Computed values

Calculations on zirconium tin oxide (ZrSnO4) in P2/c, #13 with HSE yield a heat of formation of -2.60 eV atom⁻¹.